optB86b-vdW gives tetragonal Zr2Sc in I4/mmm a formation energy of 0.03 eV per atom.

r2SCAN meta-GGA gives tetragonal Ti3Ta3N4 in P4mm a volume of 11.8 Å³ per atom.

HSE06 hybrid DFT predicts that orthorhombic AlBNP in Pmm2 (-2% biaxial strain in the (010) plane) has a computed band gap of 0.00 eV.

DFT (PBEsol) predicts that Li3Cu in Fm-3m has a bulk modulus of 29 GPa.